We ran GGA-PBEsol on ordered MgTe0.75Se0.25 [P-43m, cubic] and found that its bulk modulus B is 39 GPa.
We ran GGA-PBEsol on BeCdZn3Se5 [Imm2] and found that its bulk modulus B is 65 GPa.
We ran GGA-PBEsol on TaNb [Cmmm] and found that its bulk modulus B is 195 GPa.
When CdSiF6 [R-3, rhombohedral] is calculated with SevenNet-0 (machine-learned potential), the bulk modulus B is 26 GPa.
When TaNb5Cd3Ag [Amm2, orthorhombic] is calculated with GGA-PBEsol, the bulk modulus B is 132 GPa.
When SrCaO4 [C2] is calculated with MACE-MPA-0 (machine-learned potential), the bulk modulus B is 86 GPa.
We ran GGA-PBEsol on LaY3C8 [Immm] and found that its bulk modulus B is 117 GPa.
When W3Rh2Pt [P3m1, trigonal] is calculated with SevenNet-l3i5 (machine-learned potential) (remark: doubtful: the cell is unstable against strain in DFT), the bulk modulus B is 269 GPa.
When LaIrCoO6 [P312, trigonal] is calculated with MACE-MPA-0 (machine-learned potential), the bulk modulus B is 117 GPa.
We ran HSE on SrRuP [P4/nmm, tetragonal] and found that its bulk modulus B is 46 GPa.
When TaNbPt [Fmmm, orthorhombic] is calculated with GGA-PBEsol, the bulk modulus B is 241 GPa.
When MnRhPtZn [F-43m, cubic] is calculated with PET-OMat-S (machine-learned potential), the bulk modulus B is 174 GPa.
We ran HSE on TaV2N3 [P4/mmm, tetragonal] and found that its bulk modulus B is 302 GPa.
When CaYS2 [P4/mmm, tetragonal] is calculated with r²SCAN, the bulk modulus B is 81 GPa.
We ran PET-MAD-S 1.6 (machine-learned potential) on SrZnSi2N4 [I-4, tetragonal] and found that its bulk modulus B is 156 GPa.
We ran GGA-PBEsol on LaAuSi [P6_3/mmc, hexagonal] and found that its bulk modulus B is 97 GPa.